| crystal | space group | system | measured | theory | remark | result |
|---|---|---|---|---|---|---|
| AlIn5N6 | Cm | +0.75% uniaxial strain parallel to [100] | - | DFT (PBEsol) | doubtful: the gap is so narrow that the bands may be crossed or inverted | computed smallest valence-to-conduction band gap at the same k-point 0.127 eV |
| ScGa2AlO6 | R3 | - | - | SevenNet-l3i5 (machine-learned potential) | - | bulk elastic modulus 191 GPa |
| CrTiHf2N4 | P2/m | - | - | DFT (PBEsol) | - | net spin moment 0.0 Bohr magnetons per atom |
| ordered Hf0.25Zr0.5Ti0.25O2 | P-42m | 7.5 GPa | - | r²SCAN0 | - | computed band gap 6.2 eV |
| TaNb6C7 | R-3m | +2% uniaxial strain along [11-20] | - | DFT (PBE) | - | unit-cell parameter c 54.10 Å; ρ 8.570 g/cm³; ⟨dNN⟩ 2.232 Å; min. Ta–1NN distance 2.225 Å; longest Ta–X distance (X = first-shell neighbor) 2.246 Å; average strain perpendicular to the loading direction -0.483 % |
| GaS | P63/mmc | NiAs-type before relaxation | - | PBEsol+D3(BJ)+SOC | - | DOS within ~0.2 eV of EF 0.299 states/eV per atom; average Fermi velocity 7.559 10⁵ m/s |
| matlockite-type BaFCl | P4/nmm | on the lattice of BaFBr | - | DFT (PBEsol) | without LO-TO splitting | ω_max(Γ) 259 cm⁻¹ |
| InN | - | - | band gap 0.7 eV (approximate) | r²SCAN0 | - | computed band gap 1.6 eV |
| ordered In0.5Al0.5S0.75Se0.25 | Pm | biaxially strained by +1.5% in the (010) plane | - | DFT-LDA | - | computed band gap 1.3 eV |
| TiSi2O6 | C222 | - | - | DFT-LDA | - | volume per atom 15 Å³ per atom |
| Ge2SnN4 | Pm | - | - | r2SCAN meta-GGA | - | ρ 5.549 g/cm³; ⟨dNN⟩ 1.864 Å; lattice constant a 8.267 Å; cell length b 3.195 Å; unit-cell parameter c 8.268 Å; ∠(a, c) of the conventional cell 118.7 ° |
| Bi2Ag3SbO6 | P-3m1 | - | - | r2SCAN meta-GGA | - | DOS within ~0.4 eV of EF 0.094 states/eV per atom |